Computed values

Within r2SCAN meta-GGA, Cs2PtAs2 (Cmcm) is found to have a density of 5.88 g/cm³, an energy above competing phases of -24 meV/atom and a cohesive energy of 3.20 eV/atom. Within r2SCAN meta-GGA, Li4WO5 (I4) is found to have a volume of 8.8 Å³ per atom. Within r2SCAN meta-GGA, the (102) surface plane of BaCd4Ge3 (P4/mmm) is found to have a surface energy of 0.51 J/m². Within r2SCAN meta-GGA, Sc5Te4 (I4/m) (remark: the magnetic order is undecided) is found to have a largest atomic moment of 0.63 μB, a magnetisation of 0.20 T, a size of the spin polarisation at Fermi level of 31 % and a lead of parallel spins over the best other order of 2 meV per magnetic atom. half-Heusler ZrCoBi was studied in r2SCAN+rVV10, where its relative energy of the PbFCl-type form equals 249 meV per atom. Ca2MnIr3 (R-3m) was studied in r2SCAN meta-GGA, where its largest atomic moment equals 3.61 μB, its magnetisation equals 0.00 T, its size of the spin polarisation at Fermi level equals 0.00 % and its lead of parallel spins over the best other order equals -38 meV per magnetic atom. La3Mo14O30 (P1) was studied in r2SCAN+U, where its largest atomic moment equals 1.66 μB, its magnetisation equals 0.00 T and its lead of parallel spins over the best other order equals -72 meV per magnetic atom. Within r2SCAN meta-GGA, Cr8O21 (P-1) is found to have a largest atomic moment of 2.17 μB, a magnetisation of 0.00 T and a lead of parallel spins over the best other order of -30 meV per magnetic atom. ScSn (Fm-3m) was studied in r2SCAN meta-GGA, where its volume equals 25.7 Å³ per atom. Within r2SCAN+DMFT at 600 K, ZnNi2O4 (I41/a) is found to have a magnetic ions' share of the states at the poorer edge of that gap of 56 %. Within r2SCAN meta-GGA, MgBeTe2 (Pna21) is found to have a volume of 27.8 Å³ per atom. Ba5Pt2O9 (P321) was studied in HSE06 hybrid DFT, where its magnetic moment equals 0.00 μB per atom. Within r2SCAN+rVV10, Ba3In4Bi4 (Immm) is found to have a formation energy of -0.65 eV per atom. Within AFQMC on cohesion (against r2SCAN), CaAl2O4 (calcium monoaluminate) (P21/m) is found to have a correction by AFQMC to the cohesive energy of -0.06 eV per atom. Co9FeO20 (P-1) was studied in r2SCAN+U+rVV10, where its density equals 5.02 g/cm³ and its energy above competing phases equals 220 meV/atom. calcite-type aluminium orthoborate was studied in r2SCAN meta-GGA, where its density equals 3.60 g/cm³, its energy above competing phases equals 2 meV/atom and its cohesive energy equals 6.62 eV/atom.